DFT results

Ge, substitutional N complexed with O in an interstitial position (N(Ge)–O(i)), μ_tot(q = 0) = 1 μB, μ_tot(q = -1) = 0 μB by hybrid DFT (HSE06) (remark: from an extrapolated curve; such values missed their lab check) -> ΔE_rel at q = 0, initial geometry q = -1 0.36 eV, Huang-Rhys parameter for charge state 0, from the relaxed geometry of charge state -1 24
a shorted capacitor of wurtzite AlN (0001) between RuAl(110) electrodes, 8 cation planes thick, CsCl-type RuAl strained to fit the film, abrupt single-domain model, polarized from bottom to top, with one N vacancy in the outermost layer at the bottom interface, one per 83 Å², neutral cell, planes counted from the interface that the polarization points away from by r²SCAN+rVV10 (remark: not checked against measurements; the electrode is strained by up to 6.2%; an electrode reconstructed) -> average atoms-in-molecules (AIM) charge per cation in cation layer 1 2.32 e, average atoms-in-molecules (AIM) charge per cation in cation layer 2 2.40 e, average atoms-in-molecules (AIM) charge per cation in cation layer 3 2.40 e, average atoms-in-molecules (AIM) charge per cation in cation layer 4 2.40 e, average atoms-in-molecules (AIM) charge per cation in cation layer 5 2.40 e, average atoms-in-molecules (AIM) charge per cation in cation layer 6 2.40 e
amorphous InGaZnO_x (In/Ga/Zn molar ratio 5/1/3), O atom (bonded to 4 In; 3.09 Å from the defect) at an O vacancy (charge +2; the missing O was bonded to 3 In and 1 Zn; nearest metals Zn at 2.2 Å, In at 2.4 Å, In at 2.5 Å, In at 2.6 Å and In at 3.0 Å) by LAK on r²SCAN geometries (remark: such values missed their lab check; a learned potential made the glass) -> ¹⁷O NMR quadrupolar coupling parameter C_Q 1.20 MHz
gallium phosphide GaP, Ti atom occupying a Ga lattice site (Ti(Ga)), charge 0, spin 1/2, about D2 symmetry, nucleus: P with 4 Ga at 2.36 Å, 5.96 Å from the atom with the most spin, mean of 4 alike by DD-PBE0 on HSE06 geometries -> N↑ − N↓ in the atom's Voronoi cell -0.002 electrons
α-quartz SiO2 in P3221, B on Si's site next to interstitial Cu, net spin 1 μB at charge -1 and 0 μB at charge -2, in a metastable form at charge -1 by HISS (remark: it has rearranged away from the named sites; one charge is never the lowest (negative U); such barriers missed their lab check, and real ones can be far lower) -> classical activation energy for electron capture at charge -1, from the CC diagram 1.73 eV, Marcus barrier for electron capture in charge state -1 1.11 eV
amorphous Ga-Zn-O with Ga:Zn = 5:1, O atom (bonded to 3 Ga; 2.89 Å from the defect) at an O vacancy (charge 0; the missing O was bonded to 3 Ga; nearest metals Ga at 1.4 Å, Ga at 1.6 Å, Ga at 2.6 Å, Ga at 3.3 Å and Ga at 3.3 Å) by HSE06 on r²SCAN geometries (remark: such values missed their lab check; a learned potential made the glass; includes a lasting rearrangement of the glass) -> ¹⁷O NMR quadrupolar coupling parameter C_Q 6.31 MHz
RuCl2(CO)3* dissociation into RuCl2(CO)2* and CO* on Al-precovered Ru(0001) (13.8 Al/nm²), in-plane cell area 1.02 nm² by harmonic transition-state theory on r²SCAN+rVV10//rev-vdW-DF2 (remark: the same calculation in rev-vdW-DF2 missed its lab check on clean surfaces' barriers; the surface itself rearranges; only an estimate, as no saddle converged; may be too fast, as any rise to the separated fragments isn't counted) -> log10 of the reactive uptake coefficient per gas-surface collision at T = 300 °C 0.0
bare (111)-oriented rhodium surface, surface Rh atom (bonded to 9 Rh, and to N of the adsorbate; 0.1 Å above the adsorbate-free surface's top heavy atom; one of 3 alike) beside intact adsorbed NH, coverage 1.01 × 10¹⁴ cm⁻² by r²SCAN+rVV10 -> minimum Rh–Rh bond length 2.64 Å, longest Rh-Rh bond distance 2.75 Å, Rh–N bond length to the adsorbate 1.97 Å
N on O's site near the interface of amorphous Al2O3 on amorphous InGaZn4O7, 0.3 Å into the amorphous Al2O3 from interface 1, at a site bonded to 1 Al + 1 Ga + 2 Zn by DFT (r2SCAN) (remark: one site in one model; the glass itself may hold the carrier; not converged with the cell's size; the same calculation in HSE06 missed its lab check) -> E(+1/-1) − EV, with EV of amorphous InGaZn4O7 0.34 eV
α-Al2O3 in R-3c, Ca atom occupying an Al lattice site (Ca(Al)), charge +1, spin 1, about C1 symmetry, nucleus: O with 4 Al at 1.87 to 2.16 Å and 1 O at 2.14 Å, with the most spin, mean of 2 alike by DD-PBE0 on HSE06 geometries -> ¹⁷O isotropic hyperfine coupling constant -32.6 MHz, ¹⁷O anisotropic HFCC A_aniso (A∥ = A_iso + 2A_aniso) -39.7 MHz, electric quadrupole interaction constant eQV_zz/h of O-17 -8.42 MHz, N↑ − N↓ in the atom's Voronoi cell 0.480 electrons
amorphous In-Ga oxide (In:Ga = 1:2), O atom (bonded to 1 In and 3 Ga; 2.81 Å from the defect) at interstitial H (charge +1; as a hydroxyl; nearest metals Ga at 2.4 Å, In at 2.6 Å, In at 2.7 Å, In at 2.9 Å and Ga at 3.1 Å) by HSE06 on r²SCAN geometries (remark: such values missed their lab check; a learned potential made the glass) -> ¹⁷O NMR quadrupolar coupling parameter C_Q -2.63 MHz
In-substituted α-Ga2O3 (R-3c, 1.56% In on the Ga site, 6.5×10²⁰ cm⁻³), periodically doped with neutral impurities, r2SCAN cell parameters from before doping, excluding SOC by LAK on r²SCAN geometries (remark: not checked against measurements) -> shift of the valence band maximum on doping, referenced to the host atomic cores -0.002 eV, band-unfolding weight of the VBM state 99 %, percentage contribution of indium to the valence band maximum (VBM) 0.8 %, dopant-induced CB edge shift (host-core reference) 0.004 eV, unfolded spectral weight of the conduction band minimum 100 %, fraction of the conduction band edge state on indium 1.5 %
TaSi2 in P6222, K on Ta's site, rich limits set by the pure elements or spontaneous vacancies, ignoring other compounds by PBEsol on r²SCAN geometries (remark: not checked against measurements) -> dissolution energy of K from bulk K (Ta-rich) 6.59 eV, dissolution energy of K from bulk K (Si-rich) 4.85 eV
amorphous In-Ga-Zn oxide (In:Ga:Zn = 3:1:1), O atom (bonded to 2 In and 1 Zn at 1.88 to 2.08 Å), defect-free, quenched sample 5 by HSE06 on r²SCAN geometries (remark: such values missed their lab check; a learned potential made the glass) -> ¹⁷O NMR quadrupolar coupling parameter C_Q 5.60 MHz
amorphous InGaZnO_x (In/Ga/Zn molar ratio 1/2/1), O atom (neighbours Ga at 1.82 Å (which has 4 O), In at 2.11 Å (5 O), In at 2.18 Å (5 O); 3.09 Å from the defect) at an O vacancy (charge 0; the missing O was bonded to 2 In and 1 Ga; nearest metals Zn at 1.5 Å, Ga at 1.8 Å, In at 2.2 Å, In at 2.4 Å and In at 3.7 Å), broadening of 1 eV, energy axis shifted so the ZnO peak matches experiment by r²SCAN with a full core hole (remark: such values missed their lab check; a learned potential made the glass) -> X-ray absorption onset E_onset at the O K edge (0.25 Mb criterion) 531.89 eV, O K-edge XAS centroid (528–548 eV) 538.11 eV, X-ray absorption peak energy Ep (O K edge, 1st of 2 peaks) 533.2 eV, O K-edge absorption peak energy (2nd of 2 peaks) 536.5 eV
4H-SiC in P63mc, S on C's site next to a vacancy of Si, 4H polytype, charge +1, spin 3/2, on the hexagonal site of Si and the quasi-cubic site of C, about Cs symmetry, nucleus: S with 3 Si at 2.19 to 2.20 Å, part of the defect, 3.01 Å from the atom with the most spin by hybrid DFT (HSE06) (remark: a state with opposed spins is lower; the ground state is unsure; the isotropic part lacks core polarization) -> smallest-magnitude principal value of the ³³S hyperfine tensor 25.3 MHz, principal component of A(³³S) with the second-largest magnitude 25.5 MHz, largest-magnitude principal value of the ³³S hyperfine tensor 32.6 MHz